Relaxed structures from a DFT study of Cu on Al's site at the Al core of the 30° Shockley partial in AlP (F-43m)

They can include metastable forms and reference structures, such as a clean host or a free molecule. Learned potentials proposed many of the starting structures, and made any amorphous part.

The defect in the perfect supercell (Al287CuP288, charge -1, net moment 1 μB), relaxed in r2SCAN:
576
Lattice="20.1282 -18.9771 0 20.1282 18.9771 0 0 0 15.4947" pbc="T T T"
P 20.129 -16.605 0.002
Al 22.365 -15.813 -0.001
P 15.657 -13.443 0.002
Al 17.893 -12.653 0
P 11.183 -10.279 0.002
P 17.894 -10.28 -0.001
Al 13.419 -9.49 0.001
P 13.419 -7.117 0
Al 8.945 -6.325 0.001
P 8.945 -3.953 0.001
P 35.785 -3.96 0.013
Al 4.47 -3.162 0.002
Al 11.181 -3.161 -0.001
P 4.473 -0.789 0.001
P 24.602 -0.791 -0.001
P 31.303 -0.77 0.017
P 38.019 -0.792 0.006
Al 6.709 0.005 -0.001
Al 26.841 -0.002 0
Al 33.544 -0.004 0.005
P 26.837 2.373 0.002
P 33.548 2.373 0.006
Al 22.365 3.163 0
Al 29.075 3.162 0.004
Al 35.783 3.16 0.003
P 22.365 5.535 0.001
P 29.074 5.536 0.004
Al 17.891 6.328 0
Al 24.601 6.326 0.002
Al 31.311 6.324 0.003
P 17.893 8.697 0.002
P 24.601 8.698 0.003
Al 20.125 9.489 0.004
Al 26.837 9.489 0.003
P 20.13 11.861 0.006
P 26.837 11.861 0.003
Al 15.65 12.637 0.027
Al 22.362 12.651 0.004
P 22.363 15.024 0.004
Al 17.881 15.809 0.008
Al 20.124 18.975 0.003
Al 19.01 -15.816 1.938
P 19.012 -13.442 1.937
P 25.725 -13.437 1.931
Al 14.538 -12.653 1.939
Al 21.25 -12.65 1.934
P 14.538 -10.28 1.937
P 21.252 -10.278 1.933
P 27.968 -10.27 1.923
Al 10.064 -9.489 1.939
Al 16.775 -9.49 1.935
Al 23.491 -9.486 1.928
P 10.064 -7.116 1.938
P 16.774 -7.117 1.935
P 23.494 -7.114 1.927
P 30.215 -7.101 1.902
Al 12.3 -6.326 1.936
Al 19.012 -6.327 1.933
Al 25.738 -6.326 1.918
Al 32.469 -6.324 1.876
P 5.59 -3.952 1.939
P 12.3 -3.953 1.936
P 19.01 -3.955 1.933
P 25.721 -3.953 1.933
P 32.427 -3.946 1.941
Al 7.826 -3.16 1.937
Al 14.537 -3.162 1.934
Al 21.248 -3.164 1.932
Al 27.962 -3.165 1.93
Al 34.662 -3.169 1.941
P 1.119 -0.79 1.94
P 7.828 -0.788 1.936
P 14.537 -0.791 1.933
P 21.247 -0.792 1.934
P 27.955 -0.789 1.94
P 34.665 -0.791 1.944
Al 3.353 0.002 1.938
Al 10.064 0.005 1.934
Al 16.774 0 1.933
Al 23.485 -0.001 1.935
Al 30.191 0.007 1.948
Al 36.898 -0.004 1.942
P 3.357 2.374 1.936
P 10.065 2.377 1.932
P 16.774 2.371 1.933
P 23.483 2.372 1.937
P 30.19 2.38 1.946
P 36.903 2.372 1.94
Al 5.593 3.168 1.934
Al 12.301 3.174 1.929
Al 19.01 3.163 1.935
Al 25.721 3.162 1.939
Al 32.429 3.161 1.942
P 12.301 5.544 1.924
P 19.011 5.534 1.937
P 25.719 5.535 1.94
P 32.429 5.535 1.941
Al 7.835 6.337 1.927
Al 14.538 6.339 1.929
Al 21.246 6.327 1.938
Al 27.956 6.325 1.941
P 14.537 8.706 1.922
P 21.247 8.698 1.94
P 27.956 8.699 1.94
Al 10.081 9.508 1.909
Al 16.772 9.492 1.94
Al 23.482 9.489 1.94
P 23.483 11.862 1.942
Al 19.017 12.65 1.95
Al 25.718 12.653 1.94
P 19.011 15.024 1.944
Al 21.243 15.814 1.942
P 16.794 11.86 1.958
Al 29.095 -6.326 3.842
P 20.129 -16.605 3.875
Al 22.365 -15.814 3.873
P 15.656 -13.443 3.876
P 22.368 -13.441 3.871
Al 17.893 -12.653 3.873
Al 24.606 -12.648 3.868
P 11.183 -10.28 3.876
P 17.894 -10.28 3.872
P 24.607 -10.277 3.866
Al 13.419 -9.49 3.874
Al 20.132 -9.489 3.869
Al 26.848 -9.484 3.86
P 13.419 -7.117 3.873
P 20.132 -7.117 3.868
P 26.849 -7.113 3.859
Al 8.945 -6.325 3.875
Al 15.655 -6.327 3.871
Al 22.372 -6.327 3.864
P 8.945 -3.952 3.874
P 15.655 -3.954 3.871
P 22.366 -3.954 3.869
P 29.077 -3.953 3.87
P 35.782 -3.955 3.884
Al 4.47 -3.162 3.877
Al 11.181 -3.161 3.872
Al 17.892 -3.164 3.869
Al 24.605 -3.165 3.869
Al 31.318 -3.169 3.877
P 4.473 -0.789 3.875
P 11.182 -0.789 3.871
P 17.892 -0.793 3.869
P 24.601 -0.791 3.873
P 31.309 -0.792 3.882
P 38.019 -0.792 3.879
Al 6.709 0.003 3.873
Al 13.418 0.004 3.869
Al 20.129 -0.001 3.871
Al 26.839 -0.002 3.875
Al 33.546 -0.005 3.88
P 6.711 2.375 3.871
P 13.418 2.375 3.867
P 20.129 2.371 3.872
P 26.837 2.373 3.877
P 33.547 2.37 3.879
Al 8.947 3.17 3.869
Al 15.655 3.167 3.869
Al 22.365 3.163 3.873
Al 29.074 3.164 3.882
Al 35.783 3.159 3.877
P 8.949 5.54 3.866
P 15.655 5.537 3.867
P 22.365 5.535 3.875
P 29.073 5.537 3.879
Al 11.186 6.337 3.862
Al 17.891 6.327 3.874
Al 24.601 6.326 3.876
Al 31.311 6.324 3.878
P 11.186 8.706 3.856
P 17.894 8.696 3.877
P 24.602 8.699 3.877
Al 13.425 9.499 3.859
Al 20.127 9.489 3.878
Al 26.837 9.489 3.877
P 13.417 11.869 3.863
P 20.135 11.861 3.887
P 26.837 11.862 3.878
Al 15.654 12.647 3.881
Al 22.366 12.652 3.882
P 22.364 15.024 3.88
Al 17.887 15.81 3.881
Al 20.125 18.975 3.877
Al 19.008 -15.817 5.812
P 19.011 -13.444 5.81
P 25.721 -13.441 5.806
Al 14.537 -12.655 5.813
Al 21.248 -12.652 5.808
P 14.538 -10.281 5.811
P 21.249 -10.28 5.806
P 27.959 -10.277 5.801
Al 10.064 -9.489 5.813
Al 16.775 -9.491 5.809
Al 23.488 -9.488 5.803
P 10.064 -7.116 5.812
P 16.774 -7.118 5.807
P 23.487 -7.116 5.801
P 30.194 -7.114 5.793
Al 12.301 -6.326 5.81
Al 19.011 -6.328 5.804
Al 25.728 -6.327 5.796
Al 32.435 -6.33 5.811
P 5.589 -3.953 5.814
P 12.3 -3.954 5.809
P 19.01 -3.955 5.806
P 25.721 -3.954 5.805
P 32.426 -3.956 5.824
Al 7.825 -3.161 5.812
Al 14.537 -3.163 5.807
Al 21.247 -3.164 5.805
Al 27.962 -3.167 5.808
Al 34.663 -3.171 5.823
P 1.116 -0.792 5.815
P 7.827 -0.79 5.81
P 14.536 -0.791 5.806
P 21.246 -0.792 5.808
P 27.956 -0.792 5.812
P 34.663 -0.795 5.819
Al 3.352 0 5.812
Al 10.063 0.003 5.808
Al 16.774 -0.001 5.806
Al 23.484 -0.001 5.809
Al 30.195 -0.008 5.821
Al 36.898 -0.006 5.817
P 3.355 2.372 5.81
P 10.064 2.374 5.806
P 16.774 2.369 5.804
P 23.483 2.372 5.811
P 30.192 2.369 5.817
P 36.901 2.369 5.815
Al 5.591 3.165 5.808
Al 12.301 3.168 5.804
Al 19.01 3.162 5.809
Al 25.72 3.163 5.813
Al 32.429 3.158 5.817
P 12.301 5.538 5.801
P 19.011 5.533 5.81
P 25.719 5.536 5.814
P 32.429 5.532 5.814
Al 7.831 6.33 5.803
Al 14.538 6.331 5.804
Al 21.246 6.326 5.812
Al 27.956 6.326 5.816
P 14.536 8.7 5.802
P 21.248 8.697 5.815
P 27.956 8.699 5.814
Al 10.071 9.493 5.797
Al 16.772 9.489 5.813
Al 23.482 9.489 5.815
P 16.77 11.86 5.825
P 23.483 11.861 5.819
Al 19.004 12.649 5.82
Al 25.718 12.652 5.816
P 19.006 15.022 5.82
Al 21.24 15.812 5.817
P 20.126 -16.608 7.749
Al 22.362 -15.816 7.747
P 15.655 -13.446 7.75
P 22.365 -13.444 7.745
Al 17.891 -12.655 7.748
Al 24.602 -12.651 7.743
P 11.183 -10.281 7.75
P 17.892 -10.282 7.746
P 24.602 -10.28 7.741
Al 13.419 -9.491 7.748
Al 20.13 -9.491 7.743
Al 26.842 -9.487 7.739
P 13.419 -7.117 7.747
P 20.127 -7.118 7.741
P 26.837 -7.116 7.735
Al 8.946 -6.325 7.749
Al 15.656 -6.327 7.745
Al 22.365 -6.327 7.737
Al 29.079 -6.33 7.736
P 8.945 -3.953 7.748
P 15.655 -3.955 7.744
P 22.364 -3.955 7.742
P 29.073 -3.956 7.746
Al 11.181 -3.162 7.746
Al 17.892 -3.164 7.743
Al 24.603 -3.165 7.742
P 4.47 -0.791 7.749
P 11.181 -0.791 7.745
P 17.892 -0.793 7.743
P 24.601 -0.791 7.745
Al 6.707 0.001 7.747
Al 13.418 0.001 7.743
Al 20.129 -0.001 7.745
Al 26.839 -0.002 7.748
P 6.709 2.372 7.745
P 13.419 2.371 7.741
P 20.128 2.37 7.746
P 26.837 2.372 7.749
Al 8.946 3.166 7.743
Al 15.657 3.16 7.741
Al 22.365 3.162 7.748
P 8.947 5.536 7.741
P 15.658 5.528 7.737
P 22.365 5.534 7.749
Al 11.185 6.33 7.74
Al 17.891 6.326 7.746
P 11.182 8.698 7.736
P 17.892 8.697 7.749
Al 13.421 9.49 7.744
P 35.775 -3.959 7.765
Al 4.467 -3.164 7.751
Al 31.316 -3.18 7.774
P 31.309 -0.801 7.758
P 38.015 -0.796 7.755
Al 33.545 -0.011 7.76
P 33.546 2.365 7.754
Al 29.075 3.159 7.753
Al 35.781 3.156 7.752
P 29.074 5.534 7.751
Al 24.601 6.325 7.75
Al 31.311 6.323 7.751
P 24.602 8.698 7.751
Al 20.125 9.488 7.751
Al 26.837 9.489 7.751
P 13.408 11.86 7.762
P 20.121 11.86 7.76
P 26.838 11.861 7.751
Al 15.644 12.643 7.766
Al 22.357 12.65 7.755
P 22.359 15.023 7.755
Al 17.88 15.806 7.759
Al 20.122 18.972 7.752
Al 19.006 -15.82 9.687
P 19.009 -13.446 9.685
P 25.719 -13.443 9.68
Al 14.537 -12.656 9.687
Al 21.246 -12.654 9.683
P 14.537 -10.282 9.685
P 21.247 -10.282 9.681
P 27.956 -10.28 9.676
Al 10.064 -9.489 9.686
Al 16.774 -9.491 9.683
Al 23.485 -9.49 9.678
P 10.065 -7.117 9.686
P 16.774 -7.118 9.682
P 23.476 -7.118 9.674
P 30.181 -7.119 9.672
Al 32.431 -6.358 9.742
Al 12.301 -6.326 9.684
Al 19.012 -6.328 9.68
Al 25.714 -6.327 9.67
P 5.589 -3.953 9.687
P 12.3 -3.954 9.683
P 19.01 -3.955 9.68
P 25.717 -3.953 9.678
P 32.417 -3.974 9.716
Al 7.825 -3.162 9.685
Al 14.537 -3.163 9.681
Al 21.248 -3.165 9.68
Al 27.959 -3.166 9.686
Al 34.649 -3.185 9.711
P 1.113 -0.795 9.689
P 7.826 -0.791 9.684
P 14.536 -0.792 9.681
P 21.247 -0.792 9.681
P 27.954 -0.791 9.684
P 34.659 -0.804 9.697
Al 3.349 -0.003 9.686
Al 10.063 0.001 9.682
Al 16.774 -0.001 9.681
Al 23.485 -0.002 9.683
Al 30.196 -0.011 9.697
Al 36.892 -0.011 9.694
P 3.353 2.37 9.684
P 10.063 2.371 9.68
P 16.774 2.37 9.68
P 23.483 2.371 9.684
P 30.192 2.367 9.69
P 36.899 2.365 9.689
Al 5.589 3.163 9.682
Al 12.3 3.164 9.678
Al 19.01 3.163 9.682
Al 25.72 3.161 9.686
Al 32.428 3.155 9.691
P 12.301 5.531 9.676
P 19.01 5.533 9.683
P 25.719 5.535 9.687
P 32.429 5.531 9.688
Al 7.829 6.329 9.679
Al 14.54 6.318 9.675
Al 21.245 6.326 9.685
Al 27.956 6.325 9.688
P 14.543 8.679 9.669
P 21.247 8.697 9.687
P 27.956 8.698 9.687
Al 10.068 9.492 9.678
Al 16.768 9.488 9.686
Al 23.481 9.488 9.688
P 16.753 11.858 9.71
P 23.482 11.86 9.689
Al 18.989 12.646 9.698
Al 25.717 12.651 9.688
P 18.997 15.019 9.698
Al 21.233 15.809 9.692
P 20.125 -16.611 11.623
Al 22.361 -15.817 11.621
P 15.655 -13.447 11.623
P 22.364 -13.445 11.619
Al 17.891 -12.655 11.621
Al 24.602 -12.651 11.618
P 11.183 -10.28 11.623
P 17.892 -10.282 11.62
P 24.602 -10.281 11.615
Al 13.419 -9.49 11.622
Al 20.13 -9.491 11.618
Al 26.842 -9.485 11.615
P 13.419 -7.117 11.621
P 20.129 -7.118 11.617
P 26.82 -7.117 11.603
Al 8.945 -6.325 11.622
Al 15.656 -6.327 11.619
Al 22.367 -6.327 11.615
Al 29.063 -6.333 11.618
P 8.945 -3.953 11.621
P 15.655 -3.955 11.618
P 22.365 -3.955 11.617
P 29.065 -3.956 11.616
Al 4.468 -3.163 11.624
Al 11.181 -3.162 11.62
Al 17.893 -3.164 11.617
Al 24.604 -3.166 11.618
P 4.471 -0.791 11.622
P 11.182 -0.791 11.619
P 17.892 -0.793 11.618
P 24.601 -0.792 11.619
P 31.306 -0.806 11.631
P 38.011 -0.803 11.629
Al 6.707 0.001 11.62
Al 13.418 0.002 11.618
Al 20.129 -0.001 11.618
Al 26.84 -0.003 11.622
Al 33.539 -0.016 11.637
P 6.708 2.372 11.619
P 13.418 2.372 11.617
P 20.128 2.371 11.619
P 26.837 2.372 11.623
P 33.545 2.363 11.628
Al 8.945 3.166 11.617
Al 15.656 3.163 11.617
Al 22.365 3.162 11.621
Al 29.075 3.161 11.625
Al 35.78 3.155 11.626
P 8.946 5.534 11.615
P 15.656 5.531 11.617
P 22.365 5.534 11.622
P 29.074 5.535 11.624
Al 11.183 6.331 11.613
Al 17.89 6.327 11.62
Al 24.601 6.325 11.624
Al 31.311 6.323 11.624
P 11.188 8.691 11.606
P 17.892 8.696 11.622
P 24.601 8.698 11.624
Al 13.428 9.489 11.603
Al 20.124 9.488 11.624
Al 26.837 9.489 11.624
P 20.126 11.859 11.628
P 26.837 11.861 11.624
Al 22.359 12.65 11.626
P 22.361 15.022 11.626
Al 17.86 15.796 11.636
Al 20.117 18.968 11.626
P 35.756 -3.976 11.651
Al 31.318 -3.197 11.683
P 13.367 11.818 11.686
Al 15.587 12.618 11.659
P 27.976 -10.265 13.545
Al 30.217 -9.425 13.528
P 30.246 -7.069 13.489
Al 25.727 -6.327 13.549
P 14.54 8.693 13.549
Al 19.006 -15.82 13.56
P 19.01 -13.445 13.558
P 25.726 -13.437 13.553
Al 14.537 -12.654 13.56
Al 21.247 -12.653 13.556
P 14.538 -10.28 13.558
P 21.248 -10.281 13.555
Al 10.064 -9.489 13.56
Al 16.775 -9.49 13.557
Al 23.487 -9.488 13.552
P 10.064 -7.116 13.559
P 16.774 -7.118 13.556
P 23.484 -7.116 13.552
Al 12.301 -6.326 13.557
Al 19.012 -6.327 13.554
Cu 32.434 -6.323 13.563
P 5.59 -3.953 13.56
P 12.3 -3.954 13.557
P 19.01 -3.955 13.554
P 25.719 -3.954 13.554
P 32.391 -4.01 13.609
Al 7.826 -3.161 13.558
Al 14.537 -3.163 13.555
Al 21.248 -3.165 13.554
Al 27.962 -3.167 13.556
Al 34.601 -3.204 13.588
P 1.116 -0.792 13.561
P 7.827 -0.79 13.557
P 14.537 -0.791 13.555
P 21.247 -0.792 13.555
P 27.956 -0.79 13.559
P 34.657 -0.811 13.57
Al 3.351 0.001 13.559
Al 10.063 0.003 13.556
Al 16.774 0 13.555
Al 23.485 -0.002 13.556
Al 30.196 -0.003 13.564
Al 36.888 -0.014 13.565
P 3.356 2.373 13.557
P 10.065 2.374 13.554
P 16.774 2.37 13.555
P 23.483 2.372 13.558
P 30.191 2.374 13.562
P 36.899 2.364 13.562
Al 5.593 3.168 13.556
Al 12.301 3.169 13.553
Al 19.01 3.163 13.556
Al 25.72 3.162 13.56
Al 32.428 3.159 13.563
P 12.302 5.537 13.55
P 19.01 5.534 13.557
P 25.719 5.535 13.56
P 32.429 5.534 13.561
Al 7.836 6.342 13.55
Al 14.539 6.332 13.554
Al 21.245 6.326 13.559
Al 27.956 6.325 13.561
P 21.246 8.698 13.561
P 27.956 8.698 13.561
Al 16.768 9.491 13.56
Al 23.481 9.489 13.561
P 16.773 11.858 13.573
P 23.483 11.861 13.562
Al 19 12.647 13.564
Al 25.717 12.652 13.561
P 19.005 15.02 13.566
Al 21.238 15.811 13.563
Al 29.127 -6.317 15.428
P 13.443 11.901 15.432
P 22.369 -13.44 15.492
Al 24.607 -12.645 15.489
P 24.612 -10.274 15.487
Al 20.131 -9.489 15.491
Al 26.853 -9.477 15.478
P 20.13 -7.117 15.491
P 26.865 -7.107 15.476
Al 15.656 -6.326 15.493
Al 22.369 -6.327 15.489
P 15.655 -3.954 15.492
P 22.365 -3.954 15.491
P 29.078 -3.943 15.493
Al 17.893 -3.164 15.491
Al 24.605 -3.165 15.49
Al 31.32 -3.145 15.487
P 11.182 -0.79 15.492
P 17.892 -0.792 15.492
Al 13.419 0.003 15.491
Al 20.129 -0.001 15.492
P 6.713 2.377 15.492
P 13.419 2.373 15.49
P 20.129 2.371 15.493
Al 8.949 3.174 15.489
Al 15.656 3.165 15.492
P 8.954 5.545 15.486
P 15.656 5.533 15.491
Al 11.19 6.356 15.481
P 11.199 8.725 15.468
Al 13.435 9.553 15.472
